crystal & space group & system & theory & remark & result \\
\hline
double perovskite CaHe$_2$ZrF$_6$ & - & neutral vacancy on the helium sublattice (V$_{\mathrm{He}}$), 40-atom cell & HSE06 hybrid DFT & - & calculated largest gap near E$_F$ 9.248 eV; calculated energy gap between occupied and unoccupied states 9.248 eV \\
rhombohedral La$_2$ZnVO$_6$ & R$\bar{3}$, no. 148 & (11$\bar{2}$0)-oriented surface, 8.4 Å film & r2SCAN+D3(BJ) & - & VBM depth below vacuum 4.22 eV \\
tetragonal Ba$_4$Mg$_4$AlGa$_3$ & I4mm, no. 107 & - & WC & doubtful: it includes the strain energy of another functional's geometry & E$_{mix}$ (ref. BaMgGa and BaMgAl, both P4/nmm) 1.226 meV per atom \\
monoclinic La$_4$SbAs$_2$Te & P2/m, no. 10 & tellurium-site bromine (Br$_{\mathrm{Te}}$), 1 in 4 & HSE06 hybrid DFT & - & D(E) averaged from about 0.4 eV below to about 0.4 eV above E$_F$ 0.283 states/eV per atom \\
hexagonal Mn$_4$ZnGaC$_2$ & P$\bar{6}$m2, no. 187 & - & GGA-PBEsol & - & D(E) averaged from about 0.4 eV below to about 0.4 eV above E$_F$ 0.644 states/eV per atom; spin polarisation near the Fermi level -12.68 %; largest on-site spin moment 1.870 Bohr magnetons \\
orthorhombic Au$_5$Ag$_3$In$_6$Sn$_2$ & Pmm2, no. 25 & neutral gold on the indium site (Au$_{\mathrm{In}}$) (site 4 of 4), 32-atom cell & r2SCAN meta-GGA & - & D(E) averaged from about 0.4 eV below to about 0.4 eV above E$_F$ 0.323 states/eV per atom \\
Ga6P2As3Sb & Pmm2 & Mg substituting for Ga (site 1 of 4), 1 in 12 & HSE06 hybrid DFT & doubtful: it includes the strain energy of another functional's geometry & substitutional energy 0.63 eV \\
Mg2CdZn2Se5 & Imm2 & (100) surface, 4.1 Å film & MACE-MPA-0 (machine-learned potential) & - & γ$_{surf}$ 0.28 J/m^2 \\